DFT results

When SnSi2 [I41/amd] (-0.75% biaxial strain in the (001) plane) is calculated with r2SCAN meta-GGA, the calculated min. direct gap is 0.271 eV.

We ran PET-OMat-S (machine-learned potential) on LaPd4Zn2 [I4/mmm] and found that its Voigt–Reuss–Hill shear modulus is 27.62 GPa, its VRH-averaged elastic modulus E is 76.39 GPa, its C11 is 152.2 GPa, its C12 is 108.2 GPa, its C13 is 75.44 GPa and its C33 is 160.6 GPa.

We ran r2SCAN meta-GGA on spinel Ga$_{2}$ZnO$_{4}$ (uniaxially strained by +3% along [110], zero transverse strain) and found that its lowest Γ-point phonon frequency excluding acoustic modes (imaginary reported as negative) is 128.1 cm-1.

We ran DFT-LDA on ZnNaCsO$_{2}$ [C2/c] and found that its volume is 15.8 Å3/atom.